DFT results

HSE gives Ti3Mo2 (#139) a calculated bandgap of 0.0 eV.

HSE predicts that Ruddlesden-Popper Ba2SnO4 (under uniaxial strain of +2% in the [110] direction, other dimensions fixed) has a calculated direct band gap of 4.544 eV.

r²SCAN gives γ-P3N5 (#44) (uniaxial strain ε = -2% along [100]) a calculated direct band gap of 3.971 eV.

r²SCAN predicts that Cd3Zn2Se2Te3 (#160) has a directionally averaged hole effective mass (harmonic mean) of 0.263 m_e.